Computed values

We ran PBEsol on Mg4TeSeS10 in P-1 (at 1 gigapascals) and found that its N(E) within ~0.4 eV of EF is 0.222 states/eV per atom.